DFT results

[r2SCAN+U] AgCuCr2O4 (P-6m2): max. atomic-sphere spin moment ms = 2.44 μ_B, stabilization energy of the best altermagnetic state over the best competing magnetic state = -2.1 meV per magnetic atom
[r2SCAN+rVV10] RbGdTe4 (P4/nbm): max. atomic-sphere spin moment ms = 7.07 μ_B
[r2SCAN+U] BaCr2Nb2O11 (C2): max. atomic-sphere spin moment ms = 0.72 μ_B, stabilization energy of the best altermagnetic state over the best competing magnetic state = -3.4 meV per magnetic atom
[DFT-r2SCAN] MnNi7As2 (I4/mmm): max. atomic-sphere spin moment ms = 3.68 μ_B